Calculated properties

monoclinic Ti2CoCu(0 1 0) (P21/m, monoclinic), 6.0 Å thick layer; LDA; density of states within about 0.2 eV of the Fermi level 0.861 states/eV per atom
monoclinic K6BiSbS8 (Cm, monoclinic); PBE+D3 (remark: doubtful); hole mass (harmonic mean over directions) 1.680 m_e; energy of mixing from K3SbS4 and K3BiS4 in the Cmc21 structure 0.280 meV/atom